Computed values

Q: What does DFT (PBEsol) give for Mg2Zn3O5 in Imm2 (+3.6% biaxial strain in the (010) plane, other dimensions held)?
A: The E_strain is 27.14 meV atom⁻¹ and the mean in-plane stress σ∥ (positive = tensile) is 9.706 GPa.

Q: What does DFT (PBE) give for Al6GaAs6Sb in No. 160 (-1.5% biaxial strain in the (0001) plane, other dimensions held)?
A: The E_strain is 5.664 meV atom⁻¹ and the mean in-plane stress σ∥ (positive = tensile) is -2.514 GPa.

Task: estimate the PET-OMat-S (machine-learned potential) result for β-manganese(IV) oxide (-0.5% biaxial strain in the (001) plane).
Answer: E_strain 0.514 meV atom⁻¹ and mean in-plane stress σ∥ (positive = tensile) -1.690 GPa

Q: What does GFN1-xTB (tight binding) give for zinc-blende gallium monoarsenide in No. 216 (+3% biaxial strain in the (001) plane, other dimensions held)?
A: The E_strain is 15.79 meV atom⁻¹ and the mean in-plane stress σ∥ (positive = tensile) is 3.269 GPa.

Task: estimate the DFT (PBE) result for TaVN2 (tantalum vanadium nitride) in No. 174 (+1.5% uniaxial strain along [0001], other dimensions held).
Answer: E_strain 4.133 meV atom⁻¹ and axial stress under uniaxial loading (tensile positive) 8.871 GPa

Task: estimate the PET-OMAD-S (machine-learned potential) result for B2AsSb in No. 156 (-2.4% biaxial strain in the (0001) plane).
Answer: E_strain 15.70 meV atom⁻¹ and mean in-plane stress σ∥ (positive = tensile) -7.076 GPa

Q: What does SevenNet-l3i5 (machine-learned potential) give for Ca4PSbO in No. 107 (+0.8% biaxial strain in the (001) plane)?
A: The E_strain is 1.179 meV atom⁻¹ and the mean in-plane stress σ∥ (positive = tensile) is 0.959 GPa.

Task: estimate the GFN1-xTB (tight binding) result for Ti4MoC5 (titanium molybdenum carbide) in No. 166 (+1% uniaxial strain along [0001]).
Answer: E_strain 0.907 meV atom⁻¹ and axial stress under uniaxial loading (tensile positive) 2.792 GPa

Task: estimate the MACE-MPA-0 (machine-learned potential) result for LiLa2RuO6 (lithium lanthanum ruthenium oxide) in No. 14 (-0.75% uniaxial strain along [010]) (remark: not the ground state).
Answer: E_strain 0.130 meV atom⁻¹ and axial stress under uniaxial loading (tensile positive) -0.460 GPa

Task: estimate the PET-OMat-S (machine-learned potential) result for Co3Ni4Cu3 in P3m1 (-3% biaxial strain in the (0001) plane, other dimensions held).
Answer: E_strain 29.38 meV atom⁻¹ and mean in-plane stress σ∥ (positive = tensile) -14.96 GPa

Q: What does DFT (PBEsol) give for InTe in I4/mcm (+3% biaxial strain in the (001) plane)?
A: The E_strain is 7.740 meV atom⁻¹ and the mean in-plane stress σ∥ (positive = tensile) is 1.277 GPa.

Q: What does GFN1-xTB (tight binding) give for Si3GeSn2 in No. 44 (+1.6% uniaxial strain along [001], other dimensions held)?
A: The E_strain is 2.091 meV atom⁻¹ and the axial stress under uniaxial loading (tensile positive) is 1.496 GPa.

Q: What does PET-OMat-S (machine-learned potential) give for the Au-Cu-Sn compound Au2CuSn3 in No. 164 (-2% uniaxial strain along [1-100])?
A: The E_strain is 1.550 meV atom⁻¹ and the axial stress under uniaxial loading (tensile positive) is -0.986 GPa.

Task: estimate the DFT (PBE) result for a 2D sheet of BiTeI (bismuth tellurium iodide) (+0.75% biaxial strain in its plane).
Answer: E_strain 0.643 meV atom⁻¹ and mean in-plane stress (σxx + σyy)/2 (negative in compression) 0.246 N/m

Q: What does SevenNet-0 (machine-learned potential) give for Ga4PAsSb2 in No. 8 (-1.6% biaxial strain in the (001) plane)?
A: The E_strain is 2.862 meV atom⁻¹ and the mean in-plane stress σ∥ (positive = tensile) is -1.137 GPa.

Q: What does MACE-MPA-0 (machine-learned potential) give for SnSiO4 in No. 5 (+1% biaxial strain in the (010) plane)?
A: The E_strain is 0.453 meV atom⁻¹ and the mean in-plane stress σ∥ (positive = tensile) is 0.394 GPa.